{"compound": "TiVHf2S8", "space_group": "P-3m1", "method": "HSE06+D3(BJ)", "remark": "doubtful: it includes the strain energy of another functional's geometry", "formation energy [eV per atom]": -1.56}
{"compound": "monoclinic Pd5Ag4", "space_group": "C2/m", "method": "EAM (force field)", "remark": "without LO-TO splitting", "highest zone-center phonon [cm⁻¹]": 192}
{"compound": "Nb7Ni6", "space_group": "R-3m", "system": "at 5 GPa", "method": "DFT (PBEsol)", "density of states within about 0.4 eV of the Fermi level [states/eV per atom]": 0.985}
{"compound": "trigonal WHfS2Te2", "space_group": "P-3m1", "system": "-1% biaxial strain in the (0001) plane", "method": "r2SCAN meta-GGA", "density of states within about 0.4 eV of the Fermi level [states/eV per atom]": 0.421}
{"compound": "tetragonal Ti2FeIr2CuGa2", "space_group": "P-4m2", "method": "MACE-MPA-0 (machine-learned potential)", "elastic constant C44 [GPa]": 91.23, "Poisson's ratio (Hill average)": 0.378, "longitudinal speed of sound in a polycrystal [km/s]": 4.966, "transverse speed of sound in a polycrystal [km/s]": 2.200, "elastic Debye temperature [K]": 308.7}
{"compound": "rhombohedral tungsten disulfide", "system": "+4.5% shear strain between [1-100] and [11-20]", "method": "DFT-LDA", "calculated smallest direct gap [eV]": 1.890, "measured": "unstrained WS2 (3R, R3m): smallest direct gap = 2.06 eV (77 K, A exciton transition energy, exciton binding not added)"}
{"compound": "tetragonal V2Ir3Cd", "space_group": "P4/mmm", "method": "PET-OMAD-S (machine-learned potential)", "shear modulus (Hill average) [GPa]": 74.46, "Young's modulus (Hill average) [GPa]": 201.0, "elastic constant C11 [GPa]": 367.3, "elastic constant C12 [GPa]": 101.4, "elastic constant C13 [GPa]": 198.4, "elastic constant C33 [GPa]": 274.2}
{"compound": "TaNbWRu3", "space_group": "P4mm", "method": "r2SCAN meta-GGA", "formation energy [eV per atom]": -0.13}
{"compound": "monoclinic SnBi4S7", "space_group": "Cm", "system": "-4.5% uniaxial strain along [100]", "method": "B3PW91", "calculated band gap [eV]": 1.18}
{"compound": "orthorhombic Ga3B5N6As2", "space_group": "Pmm2", "method": "vdW-DF-cx", "density of states within about 0.4 eV of the Fermi level [states/eV per atom]": 0.223}
{"compound": "CsRbP2O5", "space_group": "P1", "method": "DD-r2SCANH", "calculated band gap [eV]": 7.92}
{"compound": "rhombohedral HfAuF6", "space_group": "R-3", "method": "TASK", "remark": "doubtful: a missing or small moment may come from starting with too little spin, or none", "density of states within about 0.2 eV of the Fermi level [states/eV per atom]": 1.018}